DFT results

* Y2Ga in I4/mcm: DFT (r2SCAN) formation enthalpy -0.5 eV per atom
* SrLaAg₂As₂ in P3̄m1, #164: hybrid DFT (HSE06) formation enthalpy -0.9 eV per atom
* TiHf4AlC2 in P-6m2: optB86b-vdW (remark: doubtful: it includes the strain energy of another functional's geometry) formation enthalpy -0.6 eV per atom
* Al₄PAsSb₂ in R3m, #160: DFT (PBEsol) formation enthalpy -0.3 eV per atom
* K₂ThPbSeS₃ in Pm, #6: DFT (r2SCAN) formation enthalpy -1.6 eV per atom
* Zr3SiS in Cmcm: MACE-MPA-0 (machine-learned potential) formation enthalpy -1.1 eV per atom
* B5P2AsBi2 in C2: r2SCAN+SOC formation enthalpy 0.2 eV per atom
* Ti₃Zn₂Al in Cmmm, #65: hybrid DFT (HSE06) formation enthalpy -0.2 eV per atom
* Sn₄ZrS₄Se₆ in P3m1, #156: SCAN (remark: doubtful: it includes the strain energy of another functional's geometry) formation enthalpy -0.6 eV per atom
* Ag₅AuIn₂ in I4/mmm, #139: DFT (PBEsol) formation enthalpy -0.1 eV per atom
* WPt in Pmma, #51: PET-OMat-S (machine-learned potential) formation enthalpy -0.2 eV per atom
* RbNaCu₂Se₂ in P3̄m1, #164: DFT (PBEsol) formation enthalpy -0.6 eV per atom
* NbNiCuAl in F4̄3m, #216: r2SCAN-L formation enthalpy -0.3 eV per atom
* NaAgGa₂S₄ in I4̄, #82: r2SCAN+rVV10 formation enthalpy -0.9 eV per atom
* Ca₂Pd₃Cu in R3̄m, #166: DFT (LDA) formation enthalpy -0.6 eV per atom
* Cu₃ZnAl₂ in P4/mmm, #123: MACE-MPA-0 (machine-learned potential) formation enthalpy -0.2 eV per atom